Calculated properties

MgSe$_{2}$ (space group R$\bar{3}$m) was studied in r²SCAN, where its formation energy equals -0.88 eV per atom. RbTiCl5 (space group Imm2) was studied in r²SCAN+rVV10, where its formation energy equals -1.98 eV per atom. Within r²SCAN+rVV10, Ag$_{2}$SnBi (space group Pbcm) is found to have a formation energy of 0.10 eV per atom. Ce6Ru2Hg (space group C2/m) was studied in r²SCAN, where its formation energy equals -0.36 eV per atom. Tl$_{2}$BeSnF$_{6}$ (space group P1) was studied in r²SCAN, where its formation energy equals -2.54 eV per atom. Within r²SCAN, CsGa$_{2}$H$_{3}$P$_{2}$O$_{10}$ (space group P2$_{1}$/c) is found to have a formation energy of -2.05 eV per atom. Within r²SCAN, VW$_{2}$Mo$_{5}$ (space group I4/mmm) is found to have a formation energy of -0.06 eV per atom. Bi$_{2}$ZnSe$_{4}$ (space group C2/m) was studied in r²SCAN+rVV10, where its formation energy equals -0.49 eV per atom.